Computed values

Compound & Symmetry & Theory & Remark & Result \\
\hline
Ga2TeSe2 & Cc & r2SCAN & signs depend on the cell's orientation & second-harmonic coefficient (d33) -48.7 pm/V; second-harmonic coefficient (d11) -19.1 pm/V; second-harmonic coefficient (d31) 19.0 pm/V; second-harmonic coefficient (d32) 17.5 pm/V; second-harmonic coefficient (d13) -7.17 pm/V; second-harmonic coefficient (d12) -4.89 pm/V \\
chalcopyrite CaGeN$_2$ & - & r2SCAN & signs depend on the cell's orientation & second-harmonic coefficient (d14) 8.21 pm/V \\